DFT results

At the RPBE//rev-vdW-DF2 level, the reaction CH3CHCH* → CH3CCH* + H* on Ni-terminated δ-Ni2Si(100) (axes b < a < c) (remark: not checked against measurements) shows a ΔEr (each adsorbed species calculated separately) of 0.55 eV.
At the HSE06-D3(BJ)//r²SCAN+rVV10 level, the reaction O-H* + HfCl4 → O-HfCl3* + HCl at a full inhibitor layer of butylphosphonic acid (bound by BuPO3H2 + OH* → PC4H10O3* + H2O; 3.4 per nm²) on amorphous SiO₂ with 4.1 OH/nm² (lateral cell area: 1.45 nm²) (remark: not checked against measurements; one patch of a glass that a learned potential made; the separated products may be too high; the slab has a lower form) shows an energy of the separated products relative to the separated reactants of -0.17 eV.
At the rev-vdW-DF2//r²SCAN+rVV10 level, the reaction SiH3(NiPr2) → SiH2(NiPr2)* + H* (SiH3(NiPr2) = (diisopropylamino)silane) at a full inhibitor layer of (dimethylamino)trimethylsilane (bound by SiMe3(NMe2) → SiC5H14N* + ½ H2; 1.9 per nm²), less one molecule per cell, on bare Ru(0001) (1.57 nm² cell) (remark: not checked against measurements) shows an E(adsorbed products) − E(separated reactants) of -3.51 eV.
At the r²SCAN+rVV10//rev-vdW-DF2 level, the surface step RhF₆* + AlH₂* → RhF₅* + AlH₂F* on the Al/Rh-terminated (110) face of RhAl (remark: this method puts whole depositions too far uphill) shows a ΔEr (each adsorbed species calculated separately) of -4.84 eV.